Simulation summary

1. monoclinic ZrO2 in P21/c, F on O's site next to Nb on Zr's site, charge 0, spin 1, on the O site with 3 Zr at a mean 2.09 Å, about C1 symmetry, nucleus: O with 3 Zr at 2.13 to 2.25 Å and 1 Nb at 2.20 Å, 2.2 Å from the atom with the most spin: PBEsol on HSE06 geometries isotropic ¹⁷O hyperfine coupling a 0.95 MHz, axial ¹⁷O hyperfine coupling b (A∥ = a + 2b) -2.55 MHz, quadrupole coupling eQVzz/h of ¹⁷O -1.09 MHz, net spin on the atom (in its Voronoi cell) 0.065 electrons
2. α-Al2O3 in R-3c, Ge on Al's site next to Hf on Al's site, charge -1, spin 1/2, about C3 symmetry, nucleus: O with 2 Al at 1.78 to 1.79 Å and 1 Hf at 2.00 Å, 2.66 Å from the atom with the most spin, mean of 3 alike: r2SCAN on HSE06 geometries (remark: in a test radical the isotropic part was over 25% off the all-electron value) isotropic ¹⁷O hyperfine coupling a -5.52 MHz, axial ¹⁷O hyperfine coupling b (A∥ = a + 2b) -3.00 MHz